Simulation summary

Task: estimate the r2SCAN result for SrN2 in I4/mmm.
Answer: largest atomic moment 0.27 μB, magnetisation 0.00 T, size of the spin polarisation at Fermi level 0.00 % and lead of parallel spins over the best other order -67 meV per magnetic atom

Task: estimate the r2SCAN result for CaPt<sub>2</sub>B in No. 180.
Answer: net moment 0.0 μB/atom

Q: What does r2SCAN+U give for MgZnNiMnTi4O12 in P1?
A: The calculated band gap is 2.5 eV.

Q: What does r2SCAN give for CaFeAl<sub>4</sub> in No. 51?
A: The bulk modulus is 73 GPa.

Task: estimate the r2SCAN result for KTe3O6F in R-3.
Answer: bulk modulus 34 GPa

Task: estimate the diffusion Monte Carlo on cohesion (with LDA's fixed nodes, against r2SCAN) result for SiSe2 in Ibam.
Answer: correction by diffusion Monte Carlo to the cohesive energy 0.02 eV per atom

Task: estimate the r2SCAN result for a Sc<sub>4</sub>SbS<sub>3</sub>(10-13) slab in No. 194.
Answer: surface energy 0.9 J/m2

Q: What does r2SCAN give for a Ti<sub>8</sub>O<sub>13</sub>(40-3) slab in No. 12?
A: The work function is 3.1 eV.

Task: estimate the r2SCAN result for CrZrN<sub>2</sub> in No. 62.
Answer: volume 10 Å³/atom

Task: estimate the r2SCAN result for BeGeP<sub>2</sub> in No. 122.
Answer: shear modulus 71 GPa and Young's modulus 169 GPa

Q: What does r2SCAN give for Bi<sub>5</sub>Ir<sub>2</sub>O<sub>12</sub> in No. 12?
A: The shear modulus is 48 GPa and the Young's modulus is 127 GPa.

Task: estimate the G0W0 from r2SCAN (with r2SCAN's spin-orbit coupling added) result for P4O7Se in P21/c.
Answer: calculated least direct gap by G0W0 with spin-orbit coupling 6.60 eV and calculated excess of the least direct gap over the band gap by G0W0 with spin-orbit coupling 0.06 eV

Q: What does HSE06 give for Ba3Sc2O6 in I4/mmm?
A: The calculated least direct gap is 3.42 eV.

Q: What does r2SCAN give for cadmium diarsenide in No. 98?
A: The net moment is 0.0 μB/atom.

Task: estimate the derived from the RPA on a second structure type (on r2SCAN's orbitals) result for YNiSb in No. 216.
Answer: absolute RPA energy difference from the ZrBeSi-type form 95 meV per atom

Q: What does r2SCAN give for YTaGe in No. 129?
A: The net moment is 0.2 μB/atom.

Q: What does r2SCAN+DMFT at 600 K with a fixed double counting give for YCoGa<sub>3</sub>Ge in No. 139 (double counting: fixed, bands: r2scan, kelvin: 600)?
A: The magnetic ions' share of the states at the poorer edge of the gap by DMFT, taken as 0 if there is no gap or a wide band sets it is 0.00 %.

Task: estimate the PBEsol+DMFT at 600 K, paramagnetic result for MgMnF<sub>5</sub> in No. 2.
Answer: largest instantaneous local moment along one axis by DMFT 3.97 μB and paramagnet's largest lasting local moment along one axis by DMFT 3.93 μB

Task: estimate the AFQMC on cohesion (with the RPA's size correction) result for CaB<sub>2</sub>C<sub>6</sub> in No. 42.
Answer: cohesive energy by AFQMC 6.73 eV per atom and share of the cohesive energy that comes from correlation 27 %

Q: What does r2SCAN give for a L12 Co<sub>3</sub>Pt(110) slab?
A: The work function is 4.6 eV.

Q: What does r2SCAN give for Ti2Mn4Al3 in P-3m1?
A: The volume is 14 Å³/atom.

Q: What does r2SCAN give for a TiTa<sub>5</sub>C<sub>3</sub>(10-1) slab in No. 12?
A: The surface energy is 2.9 J/m2.

Task: estimate the r2SCAN result for CrIrO<sub>4</sub> in No. 65.
Answer: shear modulus 115 GPa and Young's modulus 299 GPa

In experiments on Si0.5Ge0.5 (alloy, amorphous), the optical gap is 1.45 eV (film, hydrogenated a-Si,Ge:H, about 50 at.% Ge, glow discharge, Tauc plot).
Q: What does r2SCAN0 give for zinc-blende GeSi in F-43m?
A: The calculated band gap is 1.8 eV.

Q: What does diffusion Monte Carlo on cohesion (with LDA's fixed nodes) give for brizziite (sodium antimonate)?
A: The cohesive energy by diffusion Monte Carlo is 4.29 eV per atom.

Task: estimate the a learned potential, Reuss's bound at 300 K, on a structure that the potential relaxed and DFT didn't result for AgZn<sub>2</sub>GaSe<sub>4</sub> in No. 121.
Answer: Reuss bulk modulus at 300 K by a learned potential 64.4 GPa

Task: estimate the an independent-particle absorption spectrum (r2SCAN+rVV10, shifted to HSE06's gap) result for Ga2GeSe in I-42d (gap: HSE06, wavelength: 589, thickness: 500).
Answer: calculated height of the onset of absorption above the band gap 0.05 eV, refractive index at 589 nm 4.14 and birefringence at 589 nm 0.323

Task: estimate the r2SCAN result for Sc<sub>5</sub>SbS<sub>4</sub> in No. 71.
Answer: volume 19 Å³/atom

Q: What does HSE06 give for Ag<sub>3</sub>SbTe<sub>3</sub> in No. 148?
A: The calculated least direct gap is 1.14 eV.

Q: What does AFQMC on cohesion (with the RPA's size correction) give for Be3N2 in P63/mmc?
A: The cohesive energy by AFQMC is 5.25 eV per atom and the share of the cohesive energy that comes from correlation is 30 %.

Task: estimate the HSE06 result for NaSrBr3 in R-3.
Answer: calculated least direct gap 5.63 eV

Q: What does r2SCAN give for a MgRh<sub>2</sub>Sb(110) slab in No. 225?
A: The work function is 4.2 eV.